Calculated properties

When Al2 Ga1 Mn6 Si3 (#71) is calculated with PBEsol, the density ρ is 6.268 g/cm^3, the mean NN distance is 2.513 Å, the unit-cell parameter a is 3.728 Å, the b-axis lattice constant is 6.808 Å, the c-axis lattice parameter is 11.22 Å and the Al–neighbour distance averaged over the 12 closest atoms is 2.563 Å.
We ran r²SCAN on F1 O2 Pb1 Sc1 (#11) and found that its softest optical mode frequency at q = 0 (negative if unstable) is 70.83 cm^-1, its average ε∞ is 4.322 and its n∞ (orientational average) is 2.079.
When As2 In5 N1 P2 (#160) (under 4 GPa) is calculated with r²SCAN, the unit-cell parameter a is 4.035 Å, the c-axis lattice parameter is 49.83 Å, the density ρ is 5.672 g/cm^3, the mean NN distance is 2.426 Å, the shortest In–neighbor distance in the first coordination shell is 2.144 Å and the longest In–neighbour distance in the first coordination sphere is 2.582 Å.
We ran HSE06 on Ge1 Si7 (#8) (-2.4% equibiaxial strain in (001)) and found that its V/N is 20 Å3/atom.
When B2 Li1 Ru2 (#127) is calculated with AM05, the ΔHf is -0.3 eV atom⁻¹.
We ran PET-OMAD-S (machine-learned potential) on Co4SnSi7 (P-43m) and found that its bulk modulus K is 160 GPa.
When Pd1 Pt1 Si2 Zn1 (#5) is calculated with HSE06, the V/N is 16 Å3/atom.
We ran PET-OMAD-S (machine-learned potential) on Ga1 In4 N6 Sc1 (#12) and found that its softest optical mode frequency at q = 0 (negative if unstable) is 85.98 cm^-1.
When Mg2 S1 Se1 (#115) is calculated with rSCAN, the V/N is 24 Å3/atom.
We ran PBEsol on AlB2-type ScZn₂ (-3% biaxial (0001) strain at constant perpendicular cell length) (remark: without LO-TO splitting) and found that its maximum zone-center phonon frequency (no LO-TO splitting) is 264 cm^-1.
We ran mBEEF on wurtzite carborundum (-1.5% [0001] uniaxial strain) and found that its energy difference ΔE with respect to the unstrained lattice is 4.261 meV atom⁻¹ and its uniaxial stress σ (positive in tension) is -8.728 GPa.
We ran HSE06 on Ag2 Cu1 W1 (#123) (remark: doubtful: it includes the strain energy of another functional's geometry) and found that its ΔHf is 0.5 eV atom⁻¹.
We ran PET-OMat-S (machine-learned potential) on Fe1 Hf1 Ni1 Si2 (#119) (-2.4% [001] uniaxial strain) and found that its V/N is 13 Å3/atom.
When chalcopyrite copper aluminium disulphide (#122) (+3% biaxial (110) strain at constant perpendicular cell length) is calculated with GLLB-SC, the calculated lowest direct bandgap is 3.477 eV. When unstrained CuAlS2 (I-42d) is measured, the band gap is 3.4 eV.
When Al2 In2 Sc3 Zr1 (#107) is calculated with TPSS, the electronic DOS in a window of about ±0.4 eV centered on the Fermi energy is 0.829 states/eV per atom.
We ran PBEsol on Ga1 N1 Y3 (#221) (+1.6% [001] uniaxial strain) and found that its ρ(300 K) is 26 uOhm cm.
We ran HSE06 on Hf1 Ni1 Ru1 Si2 (#119) and found that its bulk modulus K is 206 GPa.
When Al1 Co1 Si1 (#11) is calculated with HSE03, the calculated band gap is 0.0 eV.
We ran PBEsol on Al3 Ru4 Sn1 (#47) and found that its ΔHf is -0.5 eV atom⁻¹.
When PbCd3Se2Te2 (Cm) (on the lattice of PbGe3Se2Te2) is calculated with PBEsol, the softest optical mode frequency at q = 0 (negative if unstable) is 46.68 cm^-1.
We ran r²SCAN on H4 La4 S2 Se1 Te1 (#12) and found that its ΔHf is -1.7 eV atom⁻¹.
We ran PET-OMat-S (machine-learned potential) on Ni6 Si4 Ta1 (#187) and found that its softest optical mode frequency at q = 0 (negative if unstable) is 105.2 cm^-1.
When Ge3 La4 Sn1 (#8) (-3% biaxial (010) strain at constant perpendicular cell length) is calculated with PBEsol (remark: without LO-TO splitting), the maximum zone-center phonon frequency (no LO-TO splitting) is 191 cm^-1.
We ran TPSS on Co1 Ru1 Sc1 Zr1 (#99) (+2.4% equibiaxial strain in (100)) and found that its electronic DOS in a window of about ±0.2 eV centered on the Fermi energy is 0.447 states/eV per atom and its mean Fermi speed is 3.281 10⁵ m/s.
We ran optB86b-vdW on Ag3 La2 Pt4 Zn1 (#21) (+2% biaxial (100) strain at constant perpendicular cell length) and found that its electronic DOS in a window of about ±0.2 eV centered on the Fermi energy is 0.365 states/eV per atom.
When β-strontium carbodiimide (#166) (under 2 GPa) is calculated with PBEsol (remark: without LO-TO splitting), the maximum zone-center phonon frequency (no LO-TO splitting) is 2064 cm^-1.
We ran TPSS on Al1 Cu1 Ni1 Zr1 (#216) (+1.5% biaxial (001) strain at constant perpendicular cell length) and found that its electronic DOS in a window of about ±0.2 eV centered on the Fermi energy is 0.456 states/eV per atom, its mean Fermi speed is 3.670 10⁵ m/s, its energy difference ΔE with respect to the unstrained lattice is 5.263 meV atom⁻¹ and its direction-averaged in-plane stress σip (positive for tension) is 4.561 GPa.
We ran r²SCAN on Mg1 Zn1 Zr1 (#129) (+3.6% biaxial (001) strain at constant perpendicular cell length) and found that its electronic DOS in a window of about ±0.2 eV centered on the Fermi energy is 0.650 states/eV per atom, its energy difference ΔE with respect to the unstrained lattice is 23.85 meV atom⁻¹ and its direction-averaged in-plane stress σip (positive for tension) is 4.700 GPa.
We ran PBEsol on In1 Mg2 N1 (#166) and found that its V/N is 17 Å3/atom.
When Ca1 O6 Pb1 Sr1 Zr1 (#146) (+1.6% [11̄00] uniaxial strain) is calculated with MACE-MPA-0 (machine-learned potential), the V/N is 15 Å3/atom.
We ran HSE06 on Ta5Cu (P2/m) and found that its calculated band gap is 0.0 eV.
When Ge1 In1 N2 Zr4 (#187) is calculated with HSE06, the ΔHf is -1.2 eV atom⁻¹.